1. Mg$_3$Sn$_2$P$_4$Te (P1): r2SCAN meta-GGA electron mass in the lightest direction 0.21 mₑ, electron mass in the heaviest direction 0.23 mₑ, density-of-states mass of the electrons 0.21 mₑ, electrons' distance to the next band at their edge 1.62 eV, electrons' least distance to the next band, among the states near their edge 1.39 eV, hole mass in the lightest direction 0.34 mₑ
2. RbSn$_2$Cl$_5$ (I4/mcm): r2SCAN+rVV10 electron mass in the lightest direction 0.38 mₑ, density-of-states mass of the electrons 1.36 mₑ, electrons' distance to the next band at their edge 0.30 eV, electrons' least distance to the next band, among the states near their edge 0.28 eV, hole mass in the lightest direction 1.71 mₑ, hole mass in the heaviest direction 2.22 mₑ
3. ZnBeSe$_2$ (I$\bar{4}$2d): a calculation of effective masses (r2SCAN on HSE06's structure, without spin-orbit coupling) electron mass in the lightest direction 0.21 mₑ, electron mass in the heaviest direction 0.25 mₑ, density-of-states mass of the electrons 0.21 mₑ, electrons' distance to the next band at their edge 0.09 eV, electrons' least distance to the next band, among the states near their edge 0.02 eV, mean hole mass 0.66 mₑ
4. ordered Zr$_{0.5}$Ti$_{0.5}$S$_2$ (P2/m): a calculation of effective masses (r2SCAN on HSE06+D3's structure, without spin-orbit coupling) electron mass in the lightest direction 0.45 mₑ, electron mass in the heaviest direction 1.88 mₑ, density-of-states mass of the electrons 0.78 mₑ, electrons' distance to the next band at their edge 0.20 eV, electrons' least distance to the next band, among the states near their edge 0.16 eV, distance from the electrons' edge to the other spin's 0.00 eV
5. BeIn$_2$S$_4$ (I$\bar{4}$): r2SCAN meta-GGA electron mass in the lightest direction 0.26 mₑ, electron mass in the heaviest direction 0.37 mₑ, density-of-states mass of the electrons 0.28 mₑ, electrons' distance to the next band at their edge 1.09 eV, electrons' least distance to the next band, among the states near their edge 1.04 eV, hole mass in the lightest direction 0.79 mₑ
6. Ca$_2$CdP$_2$ (Cmc2$_1$): a calculation of effective masses (r2SCAN on HSE06's structure, without spin-orbit coupling) electron mass in the lightest direction 0.20 mₑ, electron mass in the heaviest direction 1.31 mₑ, density-of-states mass of the electrons 0.78 mₑ, electrons' distance to the next band at their edge 1.01 eV, electrons' least distance to the next band, among the states near their edge 0.00 eV, mean hole mass 0.51 mₑ
7. Ba2AuSb (Fm-3m): r2SCAN+rVV10 electron mass in the lightest direction 0.20 mₑ, electron mass in the heaviest direction 0.20 mₑ, density-of-states mass of the electrons 0.96 mₑ, electrons' distance to the next band at their edge 0.76 eV, electrons' least distance to the next band, among the states near their edge 0.60 eV, hole mass in the lightest direction 0.28 mₑ
8. Tl2CdSnTe4 (I-42m): r2SCAN+rVV10 electron mass in the lightest direction 0.18 mₑ, electron mass in the heaviest direction 0.24 mₑ, density-of-states mass of the electrons 0.51 mₑ, electrons' distance to the next band at their edge 1.81 eV, electrons' least distance to the next band, among the states near their edge 1.48 eV, hole mass in the lightest direction 0.31 mₑ
9. CrWI$_6$ (R3): r2SCAN+rVV10 electron mass in the lightest direction 2.23 mₑ, electron mass in the heaviest direction 3.32 mₑ, density-of-states mass of the electrons 5.42 mₑ, electrons' distance to the next band at their edge 0.21 eV, electrons' least distance to the next band, among the states near their edge 0.02 eV, hole mass in the lightest direction 1.97 mₑ
10. MoSI (F-43m): r2SCAN+rVV10 electron mass in the lightest direction 0.70 mₑ, electron mass in the heaviest direction 0.70 mₑ, density-of-states mass of the electrons 1.42 mₑ, electrons' distance to the next band at their edge 0.62 eV, electrons' least distance to the next band, among the states near their edge 0.54 eV, hole mass in the lightest direction 5.69 mₑ
11. Cs$_2$TaOI$_5$ (I4mm): r2SCAN+rVV10 electron mass in the lightest direction 0.71 mₑ, electron mass in the heaviest direction 14.73 mₑ, density-of-states mass of the electrons 1.65 mₑ, electrons' distance to the next band at their edge 2.19 eV, electrons' least distance to the next band, among the states near their edge 1.78 eV, hole mass in the lightest direction 0.75 mₑ
12. Sr$_2$BN$_2$I (P$\bar{6}$m2): r2SCAN+rVV10 electron mass in the lightest direction 0.40 mₑ, electron mass in the heaviest direction 0.42 mₑ, density-of-states mass of the electrons 0.40 mₑ, electrons' distance to the next band at their edge 1.68 eV, electrons' least distance to the next band, among the states near their edge 1.60 eV, hole mass in the lightest direction 4.28 mₑ